TlHSiF6 in P1 was studied in PBEsol, where its crystal density equals 3.912 g/cm³, its mean NN distance equals 1.596 Å, its cell parameter a equals 5.142 Å and its mean Si-site bond distance (CN = 6) equals 1.841 Å.

Sc<sub>2</sub>Cl<sub>2</sub>IBr<sub>3</sub> in P1 was studied in HSE06+D3, where its crystal density equals 3.357 g/cm³, its mean NN distance equals 2.600 Å, its cell parameter a equals 6.592 Å, its lattice parameter b equals 6.719 Å, its unit-cell parameter c equals 7.007 Å and its mean separation ⟨d⟩ between iodine and its 2 closest neighbors equals 2.863 Å.

NbMoN in P31m was studied in r2SCAN, where its crystal density equals 8.743 g/cm³, its mean NN distance equals 2.093 Å, its cell parameter a equals 5.204 Å, its unit-cell parameter c equals 4.928 Å and its mean Mo-site bond distance (CN = 3) equals 2.090 Å.

Within PBEsol, WNiP in P-62m is found to have a crystal density of 12.55 g/cm³, a mean NN distance of 2.287 Å, a cell parameter a of 5.783 Å, a unit-cell parameter c of 3.747 Å and a mean W-site bond distance (CN = 11) of 2.658 Å.

SnPbS<sub>4</sub> in P2<sub>1</sub>/c was studied in HSE06, where its crystal density equals 4.644 g/cm³, its mean NN distance equals 2.368 Å, its cell parameter a equals 6.867 Å, its lattice parameter b equals 6.875 Å, its unit-cell parameter c equals 6.881 Å and its conventional-cell β equals 91.30 degrees.

Within r2SCAN, Sr<sub>3</sub>GaO in Pm-3m is found to have a crystal density of 4.311 g/cm³, a mean NN distance of 2.772 Å, a cell parameter a of 5.120 Å and a mean Ga-site bond distance (CN = 12) of 3.621 Å.

Within HSE06, NaZnCdGaO<sub>4</sub> in I-4 is found to have a crystal density of 5.169 g/cm³, a mean NN distance of 1.967 Å, a cell parameter a of 5.004 Å, a unit-cell parameter c of 8.582 Å, a mean separation ⟨d⟩ between cadmium and its 4 closest neighbors of 2.199 Å and a mean separation ⟨d⟩ between zinc and its 4 closest neighbors of 1.982 Å.

Zn4SnGeO8 in C2/m was studied in HSE06, where its crystal density equals 6.182 g/cm³, its mean NN distance equals 1.923 Å, its cell parameter a equals 14.85 Å, its lattice parameter b equals 5.967 Å, its unit-cell parameter c equals 8.612 Å and its conventional-cell β equals 125.1 degrees.

Mn3Si in P4/mmm was studied in PBEsol, where its crystal density equals 7.565 g/cm³, its mean NN distance equals 2.396 Å, its cell parameter a equals 3.922 Å, its unit-cell parameter c equals 2.753 Å and its mean Si-site bond distance (CN = 12) equals 2.518 Å. When Mn3Si (β) is measured, the density is 6.6 g/cm³ (high-temperature form).

Within PBEsol, Pt4Ag6LiAu in I4/mmm is found to have a crystal density of 14.36 g/cm³, a mean NN distance of 2.775 Å, a cell parameter a of 3.924 Å, a unit-cell parameter c of 24.50 Å and a mean Ag-site bond distance (CN = 12) of 2.813 Å.

Within PBEsol, HfAu<sub>4</sub>Si in Cmmm is found to have a crystal density of 15.85 g/cm³, a mean NN distance of 2.829 Å, a cell parameter a of 4.941 Å, a lattice parameter b of 8.532 Å, a unit-cell parameter c of 4.945 Å and a mean Si-site bond distance (CN = 10) of 2.848 Å.

Within r2SCAN, Rb2RuO2Cl4 in I4/mmm is found to have a crystal density of 3.171 g/cm³, a mean NN distance of 2.400 Å, a cell parameter a of 7.165 Å, a unit-cell parameter c of 9.096 Å and a mean Rb-site bond distance (CN = 12) of 3.480 Å.

Within PBEsol, Mn<sub>5</sub>Pb in Cmmm is found to have a crystal density of 10.50 g/cm³, a mean NN distance of 2.435 Å, a cell parameter a of 3.830 Å, a lattice parameter b of 10.40 Å, a unit-cell parameter c of 3.828 Å and a mean Pb-site bond distance (CN = 12) of 2.730 Å.

BiSeCl in P6<sub>3</sub>mc was studied in rev-vdW-DF2, where its crystal density equals 6.016 g/cm³, its mean NN distance equals 2.885 Å, its cell parameter a equals 4.111 Å, its unit-cell parameter c equals 12.20 Å and its mean Se-site bond distance (CN = 3) equals 2.851 Å.

TaTiNbAu in P4mm was studied in r2SCAN, where its crystal density equals 12.36 g/cm³, its mean NN distance equals 2.804 Å, its cell parameter a equals 3.334 Å, its unit-cell parameter c equals 6.267 Å and its mean Ta-site bond distance (CN = 14) equals 3.025 Å.

Within HSE06, KRbMg<sub>2</sub>Ag<sub>2</sub>Te<sub>4</sub> in C222 is found to have a crystal density of 4.665 g/cm³, a mean NN distance of 3.059 Å, a cell parameter a of 6.426 Å, a lattice parameter b of 15.51 Å, a unit-cell parameter c of 6.424 Å and a mean separation ⟨d⟩ between rubidium and its 8 closest neighbors of 3.861 Å.

Cs<sub>6</sub>B<sub>2</sub>SO<sub>5</sub> in Pm was studied in r2SCAN, where its crystal density equals 3.314 g/cm³, its mean NN distance equals 2.099 Å, its cell parameter a equals 10.58 Å, its lattice parameter b equals 4.458 Å, its unit-cell parameter c equals 10.76 Å and its conventional-cell β equals 113.2 degrees.

Mg<sub>3</sub>HgO<sub>4</sub> in C2/m was studied in r2SCAN, where its crystal density equals 6.556 g/cm³, its mean NN distance equals 2.108 Å, its cell parameter a equals 10.38 Å, its lattice parameter b equals 3.093 Å, its unit-cell parameter c equals 5.427 Å and its conventional-cell β equals 101.3 degrees.

VSiO<sub>2</sub> in R-3m was studied in r2SCAN, where its crystal density equals 4.788 g/cm³, its mean NN distance equals 1.848 Å, its cell parameter a equals 2.696 Å, its unit-cell parameter c equals 18.35 Å and its mean Si-site bond distance (CN = 2) equals 1.795 Å.

K<sub>4</sub>Pb<sub>2</sub>Bi<sub>3</sub>Sb in Cm was studied in r2SCAN, where its crystal density equals 5.040 g/cm³, its mean NN distance equals 3.239 Å, its cell parameter a equals 16.49 Å, its lattice parameter b equals 7.762 Å, its unit-cell parameter c equals 7.634 Å and its conventional-cell β equals 117.2 degrees.

Mg2Hf2Pd in I4/mmm was studied in r2SCAN, where its crystal density equals 8.375 g/cm³, its mean NN distance equals 2.946 Å, its cell parameter a equals 3.058 Å, its unit-cell parameter c equals 21.71 Å and its mean Hf-site bond distance (CN = 13) equals 3.099 Å.

Within HSE06, LiGaSTe in Cc is found to have a crystal density of 3.984 g/cm³, a mean NN distance of 2.417 Å, a cell parameter a of 8.443 Å, a lattice parameter b of 8.476 Å, a unit-cell parameter c of 6.781 Å and a conventional-cell β of 125.7 degrees.

Rb<sub>2</sub>Se in Fdd2 was studied in r2SCAN, where its crystal density equals 3.352 g/cm³, its mean NN distance equals 3.369 Å, its cell parameter a equals 10.17 Å, its lattice parameter b equals 18.59 Å, its unit-cell parameter c equals 5.239 Å and its mean Rb-site bond distance (CN = 8) equals 3.622 Å. Experiment gives Rb2Se (Fm-3m) a density of 3.22 g/cm³.

Ru2ZrN in Cmmm was studied in r2SCAN, where its crystal density equals 9.121 g/cm³, its mean NN distance equals 2.092 Å, its cell parameter a equals 4.459 Å, its lattice parameter b equals 7.838 Å, its unit-cell parameter c equals 3.202 Å and its mean Ru-site bond distance (CN = 2) equals 2.046 Å.